{"compound": "WMoTe4", "space_group": "Amm2", "method": "r2SCAN+rVV10", "volume [Å³/atom]": 26}
{"compound": "AlIrNbLi", "space_group": "P4/nmm", "method": "HSE", "calculated bandgap [eV]": 0.0}
{"compound": "Au7Zr", "space_group": "Fm-3m", "method": "r²SCAN", "Poisson's ratio (Voigt–Reuss–Hill average)": 0.433, "longitudinal wave speed c_L in a polycrystal [km/s]": 3.247, "polycrystalline shear wave velocity [km/s]": 1.116, "Debye temperature from elastic constants [K]": 143.8}
{"compound": "marcasite-type rhodium pernitride", "method": "PBEsol+DMFT", "largest screened d-shell local moment in the paramagnetic phase [Bohr magnetons]": 0.112, "instantaneous d-shell moment (maximum over sites) [Bohr magnetons]": 1.257, "m*/m_band": 1.096}